We ran r2SCAN+U+rVV10 on LiMnO2 in Cm and found that its computed min. direct gap is 2.07 eV.
When RhRu3Si4Sr2 in No. 21 is calculated with r2SCAN, the magnetic moment per atom is 0.00 Bohr magnetons per atom.
When K2P2Rb2Zn in No. 166 is calculated with LAK, the calculated density is 2.45 g/cc and the decomposition energy (negative if stable) is 0 meV per atom.
We ran r2SCAN+U on AsLiMn2O6 in No. 146 and found that its maximum local magnetic moment is 4.02 μB, its saturation magnetic polarisation J_s is 0.99 T and its min(E_non-FM) − E_FM is 7.5 meV per magnetic atom.